compound; symmetry; system; theory; fractional four-phonon contribution to the inverse lifetime of heat-carrying phonons at 300 K from Boltzmann transport theory at the r2SCAN level [%]; phonon mean free path at which the normalized cumulative κ_L reaches 0.5 (BTE with r2SCAN, T = 300 K) [nm]
hexagonal TiMoN2; #194; temperature: 300; r2SCAN; 2.2; 106.7
cubic Co4MnS8; #216; temperature: 300; r2SCAN; 4.0; 96.5